{"compound": "(101) surface of α-cristobalite SiO₂ with 4.9 Q³ silanols per nm²", "system": "reaction Zn-O-H* + SiH(NMe2)3 → Zn-O-SiH(NMe2)2* + HNMe2 (next cycle's ligand exchange; following O-H* + ZnMe2 → O-ZnMe* + CH4 and then O-ZnMe* + H2O → O-Zn(OH)* + CH4; the grafted Zn is bonded to one O and one OH of the surface), slab area 1.63 nm² per cell", "method": "r2SCAN+rVV10", "remark": "the reference surface relaxed to a lower form", "saddle-point distance R(H···N) of the bond formed in the reaction [Å]": 1.03, "saddle-point distance R(Si···O) of the bond formed in the reaction [Å]": 2.40, "TS bond length of the scissile O-H bond [Å]": 2.12, "TS bond length of the scissile Si-N bond [Å]": 1.88}
{"compound": "hydroxylated bixbyite In₂O₃(111) with 3.4 bridging OH/nm²", "system": "reaction O-H* + InEt2(hmds) → O-InEt2* + SiMe3(NHSiMe3) (first ligand exchange; hmds = bis(trimethylsilyl)amido), periodic surface cell, 1.78 nm²", "method": "r2SCAN+rVV10", "R(H-N) in the transition-state geometry, new bond [Å]": 1.29, "R(In-O) in the transition-state geometry, new bond [Å]": 2.17, "TS bond length of the O–H bond that is cleaved [Å]": 1.28, "TS bond length of the In–N bond that is cleaved [Å]": 2.28, "lower bound on the magnitude of the imaginary frequency at the transition state [cm-1]": 1035}
{"compound": "GaN(101̄0) surface without adsorbates", "system": "reaction NH3 → NH2* + H* (dissociative adsorption), periodic surface cell, 0.99 nm²", "method": "r2SCAN+rVV10", "R(H-N) in the transition-state geometry, new bond [Å]": 1.29, "R(N-Ga) in the transition-state geometry, new bond [Å]": 1.97, "TS bond length of the H–N bond that is cleaved [Å]": 1.33, "lower bound on the magnitude of the imaginary frequency at the transition state [cm-1]": 1106}